First-principles data

ScBrI2 (P21/m)
functional: hybrid DFT (HSE06)
remark: doubtful
hole mass (harmonic mean over directions): 0.517 m_e

MgHg2Se2Te (Imm2)
functional: DFT (r2SCAN)
hole mass (harmonic mean over directions): 0.133 m_e

CsHgBrICl (P21/m)
functional: DFT (r2SCAN)
hole mass (harmonic mean over directions): 1.544 m_e
highest zone-centre vibration of the computed cell: 235.7 cm⁻¹

yttrium niobate (P21/c)
functional: AM05
hole mass (harmonic mean over directions): 5.010 m_e

BaBO3 (P1)
functional: DFT-PBEsol
remark: doubtful
hole mass (harmonic mean over directions): 3.485 m_e

Li2Be2PSb (P4mm)
functional: DFT-PBEsol
hole mass (harmonic mean over directions): 0.271 m_e
shear modulus (Hill average): 26.64 GPa
Young's modulus (Hill average): 68.48 GPa
elastic constant C11: 145.7 GPa
elastic constant C12: 5.81 GPa

SnHfSi2O8 (C2/m)
functional: r2SCAN+rVV10
hole mass (harmonic mean over directions): 1.529 m_e

Mg3Hf2TiIr3Al3 (Imm2)
functional: DFT-PBEsol
remark: doubtful
hole mass (harmonic mean over directions): 0.690 m_e